First-principles data

Q: What does r²SCAN+rVV10 give for the reaction Ru(tmm)(CO)3 → Ru(tmm)(CO)2* + CO* (Ru(tmm)(CO)3 = tricarbonyl(trimethylenemethane)ruthenium) at a full inhibitor layer of aniline (bound by aniline → C6H6N* + H*; 2.7 per nm²), less one molecule per cell, on bare NiSi(010) surface, indexed in Pnma with b as the shortest axis (surface cell area 1.13 nm²) (remark: not checked against measurements; other bonds change too; the slab has a lower form)?
A: The final-state energy with products adsorbed, relative to reactants at infinite separation is -1.54 eV.

Task: estimate the optB88-vdW//r²SCAN+rVV10 result for the reaction HfCp(NMe2)3 → C11H22HfN3* + H* (by C-H scission; HfCp(NMe2)3 = (cyclopentadienyl)tris(dimethylamido)hafnium) at a full inhibitor layer of CF3COOH (bound by CF3COOH → C2OF3* + O* + ½ H2; 3.4 per nm²), less one molecule per cell, on bare W(110) (1.48 nm² cell) (remark: not checked against measurements; a product has no bond to the surface, and might desorb).
Answer: final-state energy with products adsorbed, relative to reactants at infinite separation -2.04 eV

Q: What does optB88-vdW//rev-vdW-DF2 give for splitting of chemisorbed HCHO into adsorbed HCO and a hydrogen adatom on Al-terminated θ-CuAl2(001) (remark: not checked against measurements)?
A: The surface reaction energy ΔE, each adsorbate in its own cell is 0.61 eV.

Task: estimate the rev-vdW-DF2 result for the surface dissociation step CH2CHCH* + * → CH2CHC* + H* on Co/Si-terminated CoSi(100) (remark: not checked against measurements).
Answer: surface reaction energy ΔE, each adsorbate in its own cell 0.43 eV

Q: What does RPBE//rev-vdW-DF2 give for the reaction Mo((CH3)3CNH)(NH3)* → Mo((CH3)3CN)(NH3)* + H* on Mo/N-terminated β-Mo2N(001) (remark: this method puts whole depositions too far uphill)?
A: The surface reaction energy ΔE, each adsorbate in its own cell is -0.02 eV.

Task: estimate the RPBE//rev-vdW-DF2 result for the step TiF2* + H* → TiF* + HF* on the Si-terminated (111) facet of the C54 phase of TiSi2 (remark: this method puts whole depositions too far uphill).
Answer: surface reaction energy ΔE, each adsorbate in its own cell 1.04 eV

Q: What does r²SCAN+rVV10 give for the reaction Si-O + NH3 → Si-NH2 + H-O of one molecule with one Si-O bond in low-k organosilicate glass (SiCOH) with a 1:3 CH3:Si ratio (Si30C10O55H30 supercell) (for one 1.63 Å Si–O bond chosen for its low-energy transition state, attacked Si coordinated by 4 O, leaving O by 2 Si, Si–O–Si angle 126°) (remark: this method missed its lab check on reaction energies; the glass is a bond-switching model)?
A: The energy of the product minus that of the free molecule plus the empty glass is 0.23 eV.

Q: What does rev-vdW-DF2 on r²SCAN+rVV10 geometries give for the reaction Si-O + HCl → Si-Cl + H-O of one molecule with one Si-O bond in hydrogen-free a-SiOC containing 9 at.% carbon (Si42C10O64 cell) (minimum over the sampled bonds of this type) (remark: the same calculation in r2SCAN+rVV10 missed its lab check on reaction energies; the glass is a bond-switching model)?
A: The energy of the product minus that of the free molecule plus the empty glass is -0.71 eV.

Q: What does HSE06-D3(BJ)//r²SCAN+rVV10 give for the reaction O-H* + WF6 → O-WF5* + HF at a full inhibitor layer of aniline (bound by aniline + OH* → C6H6N* + H2O; 4.5 per nm²) on a-Al2O3 (7.2 OH/nm²) (surface cell area 1.11 nm²) (remark: not checked against measurements; one patch of a glass that a learned potential made; the slab has a lower form)?
A: The ΔE_r for non-interacting reactants going to non-interacting products is 0.89 eV.

Task: estimate the rev-vdW-DF2 result for the reaction CuCl* + Al* → AlCl* + Cu* on Cu(111) (remark: this method puts whole depositions too far uphill).
Answer: surface reaction energy ΔE, each adsorbate in its own cell -0.81 eV

Task: estimate the RPBE//r²SCAN+rVV10 result for the reaction Ru(tmm)(CO)3 → Ru(tmm)(CO)2* + CO* (Ru(tmm)(CO)3 = tricarbonyl(trimethylenemethane)ruthenium) on bare Ru(0001) (1.01 nm² cell) (remark: not checked against measurements).
Answer: energy of the adsorbed products relative to the separated reactants, with surface annealing -1.41 eV

Q: What does rev-vdW-DF2 give for CCCC* dissociation to 2 C2* on the Al/Co termination of CoAl(110) (remark: not checked against measurements; the program warned about an electronic state)?
A: The surface reaction energy ΔE, each adsorbate in its own cell is 0.41 eV.